First-principles data

| formula | case | method | remark | shift of the vacuum level from the unmodified surface (against the potential deep in the slab) [eV] |
|---|---|---|---|---|
| Si(110):H (one H per top Si atom) after 2.4 nm⁻² of the H is displaced by I | 1.25 nm² surface cell | RPBE//r²SCAN+rVV10 | r2SCAN+rVV10 missed its lab check on level shifts | 0.37 |
| fluorinated bixbyite Y2O3(111), with 3.1 bridging F per nm², after adsorbing 0.5 HF per nm² | 1.94 nm² cell | rev-vdW-DF2//r²SCAN+rVV10 | - | -0.29 |
| tetragonal SrTiO₃(001), SrO-ended, hydroxylated and restructured, bearing OH bridged between two Sr as well as lattice OH, with 1.7 HF nm⁻² adsorbed | 1.21 nm² surface cell | r²SCAN+rVV10 | - | 0.74 |
| rearranged bare monoclinic ZrO₂(001) after adsorption of 5.6 HCl/nm² | 1.07 nm² surface cell | rev-vdW-DF2//r²SCAN+rVV10 | a rebuilt layer, which a real surface needn't reach | 0.17 |
| a rearranged form of amorphous Si3N4 with F and NH, after adsorbing 6.9 HF per nm² | 1.16 nm² cell | RPBE//r²SCAN+rVV10 | a rebuilt layer, which a real surface needn't reach; one patch of a glass that a learned potential made | -0.16 |
| reorganized amorphous HfO₂ surface with fluorine after HF adsorption to a coverage of 5.0 nm⁻² | 1.20 nm² surface cell | RPBE//r²SCAN+rVV10 | a rebuilt layer, which a real surface needn't reach; one patch of a glass that a learned potential made | -0.28 |
| GaN(10-10), with one NH2 on each top Ga and one H on each top N, after replacing 2.0 NH2 per nm² by Cl | 0.99 nm² cell | HSE06//r²SCAN+rVV10 | - | 0.84 |
| restructured amorphous Ta₂O₅ surface bearing OH groups following uptake of 1.6 HCl per nm² | 1.27 nm² surface cell | RPBE//r²SCAN+rVV10 | one patch of a glass that a learned potential made; the starting surface has a lower form | 0.78 |
| surface obtained from clean α-Al₂O₃(11̄02) by exchanging 6.6 O/nm² for 2 F apiece | 1.22 nm² surface cell | HSE06//r²SCAN+rVV10 | a rebuilt layer, which a real surface needn't reach | 2.55 |
| AlN(0001) surface precovered with 3/4 ML NH₂ and 1/4 ML NH₃ atop Al, with 4.0 HCl per nm² then adsorbed | 1.00 nm² surface cell | rev-vdW-DF2//r²SCAN+rVV10 | the polar slab has an unscreened field | 0.88 |
| HCl-dosed-and-adsorbed Ge(100)(2×1)-H (one H atop each dimer atom, 1.6 HCl taken up per nm²) | 1.28 nm² surface cell | HSE06//r²SCAN+rVV10 | a rebuilt layer, which a real surface needn't reach; r2SCAN+rVV10 missed its lab check on level shifts | 0.60 |
| 4H-SiC(000-1), with one H on each top C atom, after adsorbing 6.1 HF per nm² | 0.98 nm² cell | r²SCAN+rVV10 | a rebuilt layer, which a real surface needn't reach; on the hexagonally stacked one of this polytype's two terraces; this method missed its lab check on level shifts | 1.47 |
| rearranged hydroxylated (OH-terminated) hexagonal La₂O₃(0001) surface at an adsorbed HCl coverage of 6.7 nm⁻² | 1.20 nm² surface cell | RPBE//r²SCAN+rVV10 | a rebuilt layer, which a real surface needn't reach | 2.02 |